DFT (PBEsol) gives monoclinic Al5N2PSbAs (space group Cm) (remark: doubtful: the cells may differ in a second way, such as a distortion that only some of them made, so their differences needn't come from the stated change) a density of states within about 0.2 eV of the Fermi level of 0.164 states/eV per atom.
DFT (PBEsol) gives trigonal TaAlSi (space group P3_212) a density of states within about 0.2 eV of the Fermi level of 0.459 states/eV per atom.
BEEF-vdW gives HfPtPd2 (space group P4/mmm) a density of states within about 0.2 eV of the Fermi level of 0.335 states/eV per atom and a mean Fermi velocity of 2.530 10⁵ m/s.
rVV10 predicts that Pt3TeSe5 (space group P3m1) has a density of states within about 0.2 eV of the Fermi level of 0.332 states/eV per atom, a shear modulus (Hill average) of 30.14 GPa, a Young's modulus (Hill average) of 76.53 GPa, an elastic constant C11 of 153.3 GPa, an elastic constant C12 of 51.96 GPa and an elastic constant C13 of 35.91 GPa.